[r2SCAN+rVV10] Al2HgAg2 (space group I4/mmm): formation energy = 0.03 eV per atom